DFT results

Compound	System	Theory	Remark	Result
ordinary bond between two C atoms close to where SiO2 meets the polar faces of 4H-SiC (interface model 4)	1.1 Å into the 4H-SiC from interface 1, the Si face, (0001), of 4H-SiC against SiO2, total charge 0, reaction: C-C + H2 → C-H + H-C	r²SCAN+rVV10	one path at one site in one model; not checked against measurements	forward barrier 3.31 eV; reverse barrier 3.49 eV; reaction energy (final less initial state) -0.18 eV
low-density a-InGaZnO4 model with ρ = 4.75 g·cm⁻³	O atom (bonded to 2 Ga and 1 Zn; 3.08 Å from the defect) at an O vacancy (charge 0; the missing O was bonded to 2 In and 1 Ga; nearest metals In at 1.7 Å, Ga at 1.7 Å, In at 1.8 Å, Zn at 3.4 Å and In at 3.8 Å)	DFT-r2SCAN	not checked against measurements; a learned potential made the glass; with the core hole its sign may differ	initial-state O 1s binding-energy shift (relative to its element's mean in the defect-free film) 0.15 eV; initial-state O 1s binding-energy shift (relative to the same atom without the defect) 0.06 eV
amorphous indium gallium zinc oxide with an atomic ratio of In:Ga:Zn = 10:1:1	In atom (bonded to 5 O; to 6 O without the defect; 2.46 Å from the defect) at interstitial H (charge -1; as H on metal; nearest metals In at 1.9 Å, In at 2.2 Å, In at 2.5 Å, In at 3.4 Å and In at 3.6 Å)	DFT-r2SCAN	such values missed their lab check, which had only other elements; a learned potential made the glass; usually not the lowest form at this charge; includes a lasting rearrangement of the glass	quadrupole coupling C_Q of ¹¹⁵In -117 MHz; field-gradient asymmetry η 0.33
the gas-phase reaction Hf(NMe2)3(OEt) → Hf(NMe2)3 + OEt	-	r²SCAN-D4//PBE0-D3(BJ)	not checked against measurements	bond dissociation enthalpy at 298 K 477.8 kJ/mol
amorphous Al2O3	reaction Al-O + CH3OH → Al-OCH3 + H-O of one molecule with one Al-O bond, at one 1.91 Å bond picked as typical, with the attacked Al bonded to 5 O, and the leaving O to 4 Al at angles of 91°, 92° and 156° to the bond	r²SCAN+rVV10	a learned potential made the glass; other bonds change too; the attacked bond doesn't fully break; includes a lasting rearrangement of the glass	zero-point correction to the transition-state energy (relative to the free gas and the empty glass) 0.05 eV; zero-point correction to the reaction energy (from the free gas and the empty glass) 0.15 eV
gas-phase reaction Ag(hfac)(CO) → Ag(hfac) + CO	hfac: hexafluoroacetylacetonato	a collision-limit estimate on r²SCAN-D4//PBE0-D3(BJ)	not checked against measurements	log10 of an upper bound on the high-pressure rate constant in s⁻¹ (200 °C) 3.2; log10 of an upper bound on the high-pressure rate constant in s⁻¹ (300 °C) 5.7; log10 of an upper bound on the high-pressure rate constant in s⁻¹ (400 °C) 7.4
gaseous Nb((CH3)3CNH)(N(CH3)2)3(SiH3)	-	ωB97X-D3(BJ)	-	dipole moment 3.28 D
amorphous HfO2 with 6.7 OH per 100 Å² of surface	reaction O-H* + HfCp2Me2 → O-Hf(C5H5)Me2* + CpH (HfCp2Me2 = bis(cyclopentadienyl)dimethylhafnium) at a full inhibitor layer of butanethiol (bound by BuSH + OH* → C4H9S* + H2O; 3.3 per nm²), less one molecule per cell,, 1.19 nm² supercell, gas pressure 10 Pa	transition-state theory on HSE06-D3(BJ)//r²SCAN+rVV10	not checked against measurements; one patch of a glass that a learned potential made; with estimated vibrations	log10 of the rate constant of the reaction from the adsorbed state in s⁻¹ (250 °C) -0.2